DFT results

According to harmonic transition-state theory on optB88-vdW//rev-vdW-DF2, the elementary step cyclo[C(CHCH3)CHCHCHCH]* + O* -> cyclo[C(CHCH2)CHCHCHCH]* + OH* on the Mo(110) surface (remark: the same calculation in rev-vdW-DF2 missed its lab check on barriers) has a log10 k_fwd (s⁻¹ per site, unit coverages) at 200 °C of 1.5, a log10 k_fwd (s⁻¹ per site, unit coverages) at 300 °C of 3.5, a log10 k_fwd (s⁻¹ per site, unit coverages) at 400 °C of 4.9 and a lg(k_rev/s⁻¹) at 300 °C, site-normalised, unit coverages of 7.2.
According to harmonic transition-state theory on rev-vdW-DF2, the elementary step CH2CCCH2CHC* + * → CH2CCCHCHC* + H* on Ir(211) (remark: this method missed its lab check on barriers) has a log10 of the forward rate coefficient in s⁻¹ at 200 °C of 3.4, a log10 of the forward rate coefficient in s⁻¹ at 300 °C of 5.2, a log10 of the forward rate coefficient in s⁻¹ at 400 °C of 6.5 and a lg(k_rev/s⁻¹) at 300 °C, site-normalised, unit coverages of 1.1.
At the harmonic transition-state theory on RPBE//rev-vdW-DF2 level, the transfer of a single chlorine atom from adsorbed Al(CH3CH(CH2)CH3)Cl2 to the aluminum-terminated Al3Ta(110) surface leaving adsorbed Al(CH3CH(CH2)CH3)Cl shows a log10 of the forward rate coefficient in s⁻¹ at 200 °C of 9.2, a log10 of the forward rate coefficient in s⁻¹ at 300 °C of 9.9, a log10 of the forward rate coefficient in s⁻¹ at 400 °C of 10.4, a lg(k_rev/s⁻¹) at 300 °C, site-normalised, unit coverages of 11.6 and a reactive sticking coefficient at 300 °C (log10) of -0.5.
At the harmonic transition-state theory on RPBE//rev-vdW-DF2 level, CCHCHCC* → CHCHC* + C2* on Ru(10-15) shows a log10 of the forward rate coefficient in s⁻¹ at 200 °C of 3.4, a log10 of the forward rate coefficient in s⁻¹ at 300 °C of 5.1, a log10 of the forward rate coefficient in s⁻¹ at 400 °C of 6.4 and a lg(k_rev/s⁻¹) at 300 °C, site-normalised, unit coverages of 2.1.
At the harmonic transition-state theory on optB88-vdW//rev-vdW-DF2 level, the reaction CHCCCH2CHC* + O* → CHCCCHCHC* + OH* on Rh(211) (remark: the same calculation in rev-vdW-DF2 missed its lab check on barriers) shows a log10 k_fwd (s⁻¹ per site, unit coverages) at 200 °C of 1.5, a log10 k_fwd (s⁻¹ per site, unit coverages) at 300 °C of 3.5, a log10 k_fwd (s⁻¹ per site, unit coverages) at 400 °C of 5.0 and a lg(k_rev/s⁻¹) at 300 °C, site-normalised, unit coverages of 1.3.
At the harmonic transition-state theory on rev-vdW-DF2 level, the elementary step WI2* + * → WI* + I* on W(110) (remark: this method missed its lab check on barriers; a bond is so stretched that an adsorbate may be little more than its pieces; the path may not begin at the reactant's pose) shows a log10 of the forward rate coefficient in s⁻¹ at 200 °C of 7.9, a log10 of the forward rate coefficient in s⁻¹ at 300 °C of 8.7 and a log10 of the forward rate coefficient in s⁻¹ at 400 °C of 9.2.
According to harmonic transition-state theory on rev-vdW-DF2, the reaction SiHCl* → SiCl* + H* on Si-terminated C54-TiSi2(111) (remark: this method missed its lab check on barriers) has a log10 of the forward rate coefficient in s⁻¹ at 200 °C of 7.9, a log10 of the forward rate coefficient in s⁻¹ at 300 °C of 8.8, a log10 of the forward rate coefficient in s⁻¹ at 400 °C of 9.4 and a lg(k_rev/s⁻¹) at 300 °C, site-normalised, unit coverages of 9.4.
At the harmonic transition-state theory on rev-vdW-DF2 level, the reaction CH3N(CH2)CH2CH2N(CH3)CH3* → CH3N(CH)CH2CH2N(CH3)CH3* + H* on Al/Co-terminated CoAl(110) (remark: this method missed its lab check on barriers) shows a log10 of the forward rate coefficient in s⁻¹ at 200 °C of 11.5, a log10 of the forward rate coefficient in s⁻¹ at 300 °C of 11.8, a log10 of the forward rate coefficient in s⁻¹ at 400 °C of 12.0 and a lg(k_rev/s⁻¹) at 300 °C, site-normalised, unit coverages of 6.1.
According to harmonic transition-state theory on r2SCAN+rVV10//rev-vdW-DF2, the reaction CHNH* → CNH* + H* on Sc/Si-terminated ScSi(010) (axes c < a < b) (remark: the same calculation in rev-vdW-DF2 missed its lab check on barriers) has a log10 of the forward rate coefficient in s⁻¹ at 200 °C of 4.3, a log10 of the forward rate coefficient in s⁻¹ at 300 °C of 5.8, a log10 of the forward rate coefficient in s⁻¹ at 400 °C of 6.9 and a lg(k_rev/s⁻¹) at 300 °C, site-normalised, unit coverages of 5.0.